formula	symmetry	case	functional	remark	result
reaction IrO(Cp)* → IrO* + (Cp)* on Ir(100)	-	-	RPBE//rev-vdW-DF2	an adsorbate's ring lies on the surface, and has nearly left its metal	reaction barrier measured from the adsorbed reactant 0.27 eV
beta-Si3N4	#176	Ti-on-Si substitution neighboring a Mg-on-Si substitution, spin-polarized, total moment 1 μB at charge state -1 and 0 μB at charge state -2	HISS	from an extrapolated curve; such barriers missed their lab check, and real ones can be far lower	classical hole-capture energy barrier from the crossing of the configuration-coordinate curves, initial charge -2 0.23 eV
4H-SiC	-	Si antisite on the C site neighboring an Al-on-Si substitution, most favourable atomic arrangement for each defect charge	DD-r2SCAN	not checked against measurements	relaxation volume (charge state +1, electron reservoir at the VBM) 14.9 Å^3; relaxation volume in charge state +1 with the Fermi level at the conduction band minimum 15.4 Å^3; strain derivative of the defect formation energy, dE_f/dε, for biaxial tension in the (001) plane, q = +1, EF at the VBM -662 meV/%; first derivative of the defect formation energy with respect to tensile strain, [100] uniaxial stress, q = +1, Fermi level pinned at the top of the valence band -264 meV/%
amorphous 1:4:1 indium-gallium-zinc oxide	-	O atom (neighbours Ga at 1.84 Å (which has 4 O), In at 2.03 Å (5 O), Zn at 2.07 Å (5 O)), quenched, defect-free, sample ID 1, 1 eV broadening applied, energy calibrant: measured ZnO peak	r2SCAN with a full core hole	such values missed their lab check; a learned potential made the glass	O K-edge absorption onset at a cross section of 0.25 Mb 532.15 eV; O K-edge XAS centroid (528–548 eV) 538.75 eV; photon energy of the 1st of 3 absorption maxima at the oxygen K edge 533.9 eV; O K-edge NEXAFS peak energy (2nd peak out of 3) 536.4 eV; oxygen K-edge NEXAFS peak position (3rd peak out of 3) 538.5 eV
wurtzite AlN	P63mc	Al on N's site, net spin 3 μB at charge +1 and 2 μB at charge 0	r2SCAN meta-GGA	this method missed its lab check	transition level ε(0/+) measured from the VBM 2.99 eV; transition level ε(0/+) measured down from the CBM 1.92 eV
Zn on Hf's site near the interface of amorphous HfO2 on amorphous InGaZn4O7	-	1.1 Å into the amorphous HfO2 from interface 2, at a site bonded to 6 O	r2SCAN meta-GGA	one site in one model; a metastable level in HSE06; not converged with the cell's size; the same calculation in HSE06 missed its lab check	(-1/-2) charge transition level above the a-InGaZn4O7 VBM 0.43 eV
NiCp adsorbed on Al-terminated Ni2Al3(10-11)	-	-	rev-vdW-DF2	-	Bader charge on the adsorbate (net) -1.78 e; change in work function due to adsorption of one adsorbate per 1.21 nm² -0.26 eV; highest harmonic vibrational frequency of the adsorbate 3148 cm⁻¹
beryllium-doped ZrO2 in the polar Pca2_1 phase, Be on 3.12% of cation sites with compensating V_O on 1.56% of O sites	-	(001) film, in-plane biaxial strain -2%, a single quasi-random Zr31BeO63 configuration, best (lowest) unconstrained path found for reversing P in 32 f.u.	HSE06 on r2SCAN+rVV10 geometries	-	calculated Eg (at the transition state) 5.48 eV
hexagonal La2O3	P-3m1	N on O's site next to N on O's site, charge +3, at a 4-fold site of O, C2h symmetry, atom: the other of the defect's two N, with 1 N and 4 La as neighbours	r2SCAN meta-GGA	-	largest principal self-force constant with all other atoms frozen 92.0 eV/Å²; on-site IFC (intermediate axis, other atoms fixed) 7.86 eV/Å²; smallest eigenvalue of the on-site force-constant matrix with all other atoms held fixed 2.18 eV/Å²
a-Ga-Zn-O (cation ratio Ga:Zn = 1:2)	-	O atom (neighbours Ga at 1.90 Å (which has 4 O), Ga at 2.00 Å (5 O), Zn at 2.03 Å (4 O), Zn at 2.09 Å (4 O)), quenched, defect-free, sample ID 4, 1 eV broadening applied, energy calibrant: measured ZnO peak	r2SCAN with a full core hole	such values missed their lab check; a learned potential made the glass	O K-edge absorption onset at a cross section of 0.25 Mb 532.42 eV; O K-edge XAS centroid (528–548 eV) 538.86 eV; photon energy of the 1st of 2 absorption maxima at the oxygen K edge 534.2 eV; O K-edge NEXAFS peak energy (2nd peak out of 2) 537.9 eV
monoclinic ZrO2	-	Si-on-Zr substitution neighboring a Cl-on-O substitution, charge 0, spin 1/2, on the O site with 3 Zr at a mean 2.09 Å, about C1 symmetry, nucleus: Zr with 7 O at 2.07 to 2.27 Å, 3.18 Å from the atom with the most spin	HSE06 hybrid DFT	hardly checked against measurements for such a metal; this charge is never the stable one; the orbital term is left out, and may be large; the isotropic part lacks core polarization	axial hyperfine parameter b of ⁹¹Zr (defined by A∥ = a + 2b) -7.20 MHz
amorphous phase of Hf2Si2O5N2	-	reaction Si-O + HCl → Si-Cl + H-O of one molecule with one Si-O bond, reaction at one typical bond 1.7 Å long, with 3 O and 1 N around the attacked silicon and 2 Si and 1 Hf around the outgoing oxygen, whose remaining bonds lie 121° and 127° from the reacting bond	r2SCAN+rVV10	this method missed its lab check on reaction energies; a learned potential made the glass; other bonds change too; the search is unsure in glasses with a metal; the molecule splits at another bond first	reaction Gibbs energy at 25 °C and 1 bar partial pressure of each gas 3.48 eV; reaction Gibbs energy at 400 °C and 1 bar partial pressure of each gas 4.09 eV; reaction Gibbs energy at 900 °C and 1 bar partial pressure of each gas 4.87 eV
Si3 Ti5	#193	diffusion of interstitial Nb	r2SCAN meta-GGA	-	μ(Nb) at the transition state 0 μ_B; relaxation volume at the saddle point 18.8 Å^3; nearest niobium-titanium distance at the transition state 2.33 Å; nearest niobium-silicon distance at the transition state 2.92 Å
amorphous HfO2 with a surface OH density of 6.7 nm⁻²	-	band of the Mo-O stretch of O bonded to Mo (one mode per cell) at the reacting site after the step O-H* + MoO2Cl2 → O-MoO2Cl* + HCl, lateral cell size 1.2 nm²	DFT (PBEsol)	one small patch, and a learned potential made the glass; the product may have lower forms	mean length of the bonds involved in the stretch 1.684 Å
Al1 Ir1	#221	random distribution of interstitial nitrogen, concentration of 11.8 per 100 lattice sites, initially placed at the site identified by a DFT search	DFT (PBEsol)	the interstitials may not be on their most stable site; many interstitials left their starting site; not fully relaxed	typical N–N nearest-neighbor distance 2.85 Å; typical nearest-neighbor distance from N to Al 1.86 Å; typical nearest-neighbor distance from N to Ir 2.02 Å; typical Al–Al nearest-neighbor distance 2.89 Å; typical nearest-neighbor distance from Al to Ir 2.50 Å; typical Ir–Ir nearest-neighbor distance 2.86 Å
amorphous Ga-Zn oxide (Ga:Zn = 2:1)	-	O atom (neighbours Ga at 1.84 Å (which has 4 O), Ga at 1.87 Å (4 O), Zn at 1.93 Å (4 O)), defect-free, quenched sample 5, 1 eV broadening, energy scale calibrated to ZnO's measured peak	r2SCAN with half a core hole	such values missed their lab check; a learned potential made the glass	O K-edge absorption onset at a cross section of 0.25 Mb 532.70 eV; O K-edge XAS centroid (528–548 eV) 539.28 eV; photon energy of the 1st of 3 absorption maxima at the oxygen K edge 534.6 eV; O K-edge NEXAFS peak energy (2nd peak out of 3) 538.4 eV; oxygen K-edge NEXAFS peak position (3rd peak out of 3) 540.2 eV
gas-phase oxidative addition of HF to Rh(acac) to give RhH(acac)F	-	acac: acetylacetonate	PBE0-D3(BJ)//ωB97X-D3(BJ)	the same calculation in ωB97M-V missed its lab check on transition metals' reaction enthalpies; a ground state's spin is unsure	H(products) − H(reactants) at 298 K -83.2 kJ mol⁻¹
Sr4Ti3O10 in the Ruddlesden-Popper structure with lanthanum on strontium sites and scandium on titanium sites (1 La and 1 Sc in 2 formula units)	-	minimum-energy arrangement found, unstressed, space group P1, Ruddlesden-Popper parent axes a ≤ b	r2SCAN+rVV10	not checked against measurements; the Ruddlesden-Popper cell can't hold tilts that may lower it	unit cell parameter a 3.907 Å; length of lattice vector b 3.913 Å; c-axis lattice constant 28.325 Å; Vf.u. 216.49 Å^3; mean bridging-anion bond angle between neighbouring octahedra 170.0 °; max. cell-angle deviation from 90° 0.2 °
amorphous 3:2:1 indium-gallium-zinc oxide	-	Ga atom (bonded to 4 O; 2.36 Å from the defect) at interstitial H (charge +1; as a hydroxyl; nearest metals Ga at 2.4 Å, Ga at 2.6 Å, Ga at 2.6 Å, In at 2.6 Å and In at 2.9 Å)	HSE06 on r2SCAN geometries	such values missed their lab check; a learned potential made the glass; the sign means little, as η is near 1	⁷¹Ga quadrupolar coupling constant C_Q 7.8 MHz
Zn2SnO4 (P4122) with Hf on 25% of the Sn sites (3.1×10²¹ cm⁻³)	-	periodic array of neutral dopants, at the undoped r2SCAN lattice, no spin-orbit coupling	r2SCAN meta-GGA	not checked against measurements	host-core-aligned shift of the valence band maximum (VBM) with doping -0.019 eV; fraction of spectral weight preserved at the valence band edge 98 %; Hf-projected weight of the valence-band edge 0.3 %; CBM shift upon doping, with host-core alignment 0.289 eV; spectral weight retained by the conduction band edge 92 %; proportion of the CBM wavefunction residing on Hf 1.8 %
the reaction BI3* → BI2* + I* on Mo(321)	-	-	rev-vdW-DF2	this method missed its lab check; an adsorbate has partly split; the saddle is mainly another motion than the bond's breaking; a reactant or product has no intact minimum; further bonds break past the saddle	reaction barrier measured from the adsorbed reactant 0.19 eV
Ge(110) surface with Cl termination	-	reaction SiH4(g) + Cl* → SiH3* + HCl(g) (exchange with a surface group; the two bonds swap partners) at a surface Ge atom, 1.36 nm² slab cell	r2SCAN+rVV10	not checked against measurements; includes the strain of a crowded layer	activation barrier from the adsorbed state 2.58 eV; ΔE‡ measured from the infinitely separated reactants 2.38 eV; overall activation energy, largest rise from any state to a later one, with desorption included 2.58 eV
R-type 2L-MoS2 in a sliding-induced stacking transition from AbA BcB to AbA CaC	-	biaxially strained by -2%, stacking written from the bottom layer up, anion sites capitalized	optB86b-vdW	not checked against measurements; this method probably binds layers somewhat too strongly	interlayer binding energy 25.30 meV Å⁻²; E_barrier for interlayer sliding 14.10 meV per unit cell; sliding energy barrier per unit area 1.696 meV Å⁻²
N replacing O near the interface of an amorphous Al2O3 layer on amorphous InGaZn4O7	-	layer: amorphous Al2O3, distance from interface 1: 2.3 Å, bonded atoms: 4 Al	HSE06 hybrid DFT	one site in one model; a metastable level; includes a wider rearrangement of the stack; not converged with the cell's size; its depth differs with its charge; this method missed its lab check	(+2/+1) charge transition level above the a-Al2O3 VBM 1.53 eV; energy from the +2/+1 transition level up to the amorphous Al2O3 CBM 3.91 eV